Formula  Space group  System  Theory  Remark  Result  observed
MgZnO2  P3m1  (11-20) surface, 9.8 Å film  HSE06@PBE  -  EA 3.4 eV  -
Pb<sub>6</sub>Te<sub>2</sub>SeS<sub>3</sub>  C2/m  -  DFT-PBEsol  -  calculated density 8.102 g cm⁻³; ⟨d<sub>NN</sub>⟩ 2.998 angstrom; lattice parameter a 7.488 angstrom; b lattice parameter 12.99 angstrom; unit-cell edge length c 7.486 angstrom; lattice angle β of the conventional cell 109.6 °  -
HfSnO<sub>4</sub>  Pmn2<sub>1</sub>  neutral V<sub>O</sub> (next to 3 Sn), supercell of 24 atoms  HSE06@PBE  -  theoretical largest energy gap near the Fermi level 1.703 eV; theoretical occupied-unoccupied gap 1.703 eV  -
PtPdSi<sub>2</sub>  Pmc2<sub>1</sub>  +2.4% biaxial strain in the (010) plane, indexed on the ordered cell  DFT-PBE  -  lattice parameter a 3.642 angstrom; b lattice parameter 5.944 angstrom; unit-cell edge length c 5.759 angstrom  -
SnGe<sub>3</sub>Si<sub>2</sub>N<sub>8</sub>  Pm  -  DFT-PBEsol  -  lattice parameter a 7.965 angstrom; b lattice parameter 3.085 angstrom; unit-cell edge length c 8.087 angstrom; lattice angle β of the conventional cell 119.3 °  -
NbFeZn2  P4/mmm  (110) surface, 7.7 Å film  DFT-PBEsol  -  electronic DOS in a window of about ±0.2 eV centered on the Fermi energy 0.654 states/eV per atom; degree of spin polarisation around E<sub>F</sub> -20.31 %; highest spin moment of any atom 2.552 μ_B  -
GST-124  R3m  atomically thin sheet, 2 ML  r2SCAN+rVV10  -  energy of cleavage 0.4 J/m2  -
In<sub>5</sub>Sn  R32  neutral V<sub>In</sub> (next to 10 In and 2 Sn), 24-atom supercell at +2% equibiaxial strain parallel to (0001), Sn-rich growth conditions  DFT-r2SCAN  doubtful: it includes the strain energy of another functional's geometry  formation enthalpy 0.3 eV  -
Cs<sub>3</sub>RbIrCuC<sub>4</sub>  P3m1  -  DFT-PBEsol  -  enthalpy of formation 0.2 eV per atom  -
zinc-blende GaSb  F-43m  -  DFT-PBEsol  -  bulk modulus 50 GPa  bulk modulus = 56 GPa (zincblende)
Ga4ScAlAs6  Cm  neutral As vacancy (site 4 of 6), 36-atom cell  DFT-HSE06  doubtful  theoretical largest energy gap near the Fermi level 0.387 eV  -
wurtzite CdSe  P63mc  (10-10) surface, 3.8 Å film  DFT-PBE  -  theoretical energy band gap 1.7 eV  bulk CdSe (P63mc): band gap = 1.7 eV (bulk)
zirconium orthogermanate (100)  C2/m  film thickness 5.6 Å  DFT-r2SCAN  -  theoretical minimum direct band gap 4.221 eV  -
Bi2O2Te  I4/mmm  (100) surface, 7.9 Å film  DFT (LDA)  -  surface energy per unit area 0.7 J/m2  -
Li<sub>2</sub>TiWO<sub>6</sub>  R3  Ta<sub>W</sub>, sublattice concentration 1/4  DFT-PBE  -  lattice parameter a 5.122 angstrom; unit-cell edge length c 13.76 angstrom; average bond length at the dopant site (6 nearest neighbors) 2.002 angstrom; relative change in volume per atom 0.790 %  -
Ga2AlN2P  P3m1  O substituting for N (site 4 of 4), 1 in 12  DFT-r2SCAN  -  substitution energy -0.8 eV  -
Pb2PF  R-3m  (11-20) surface, 8.3 Å film  DFT-PBE  -  ⟨d<sub>NN</sub>⟩ 2.512 angstrom; slab thickness between the outermost nuclei 6.512 angstrom; minimum atomic pair distance r<sub>min</sub> 2.390 angstrom  -
Tl3AsSeS2  Cm  -  GLLB-SC  -  effective mass of electrons 0.74 m_e  -
SnSiGe<sub>2</sub>  R3m  -  WC  -  atomic volume 25 Å³ per atom  -
ZnSnBr6  R3  -  HSE06@PBE  -  theoretical minimum direct band gap 2.988 eV  -
GeCSi<sub>6</sub> (010)  Cm  film thickness 5.5 Å  DFT (LDA)  doubtful: the cells may differ in a second way, such as a distortion that only some of them made, so their differences needn't come from the stated change  work function Φ 5.0 eV  -
ZrSb  -  (001)-oriented slab, ~8 Å thick, outermost Sb replaced by As  DFT-PBE  -  electronic DOS in a window of about ±0.2 eV centered on the Fermi energy 0.577 states/eV per atom  -
MnZnSe2  P3m1  (11-20) surface, 8.1 Å film  DFT (LDA)  -  highest spin moment of any atom 4.762 μ_B  -
Si<sub>2</sub>CGe  P3m1  neutral Si<sub>C</sub>, 36-atom supercell, elemental reference states  DFT-PBE  -  formation enthalpy -0.7 eV  -
GeC  R3m  neutral Ge vacancy (site 4 of 5), 30-atom cell, Ge-rich  DFT-PBEsol  -  formation enthalpy 7.1 eV  -
ZrO2  -  (001) film, about 8 Å thick, with S for the outermost O  DFT-PBEsol  -  EA 5.2 eV  -
Ni3Sb  Pmmn  -  DFT-PBE  -  enthalpy of formation -0.2 eV per atom  formation enthalpy = -75.3 kJ/mol (δ)
As2Te3  C2/m  sheet, 4 layers  PBE+D3(BJ)  -  EA 4.3 eV  -
AgInTe2  I-42d  -  HSE06@PBE  -  theoretical energy band gap 0.9 eV  band gap = 0.96 eV (chalcopyrite)
Ta<sub>2</sub>NbGe<sub>6</sub>  C222  -  DFT-r2SCAN  doubtful: it includes the strain energy of another functional's geometry  enthalpy of formation -0.2 eV per atom  -
ZrTi2N3  Immm  Mn substituting for Ti, 25% Mn  DFT-r2SCAN  -  lattice parameter a 3.104 angstrom; b lattice parameter 4.406 angstrom; unit-cell edge length c 9.306 angstrom; average bond length at the dopant site (6 nearest neighbors) 2.230 angstrom; relative change in volume per atom 1.412 %  -
LaGa<sub>2</sub> (10-11)  P6/mmm  film thickness 5.7 Å  LDA+SOC  doubtful  electronic DOS in a window of about ±0.2 eV centered on the Fermi energy 0.324 states/eV per atom  -